DFT results

DFT-r2SCAN gives Sc2HfZr5 [I4mm] a net magnetic moment μ of 0.00 μB/atom.

DFT-r2SCAN predicts that MnZn5 [Cm] has an E_f of -0.04 eV per atom.

DFT-HSE06 predicts that Ca5(BO3)3F [Cm] has a calculated direct band gap of 6.04 eV and a calculated electronic band gap Eg with SOC included of 6.04 eV.

r2SCAN+rVV10 predicts that Cs2ReI4Br2 [C2/m] has a b-axis hole effective mass of 0.64 m₀, a hole eff. mass (26° from [101]) of 1.1 m₀ and a hole eff. mass (12° from [10−1]) of 26 m₀.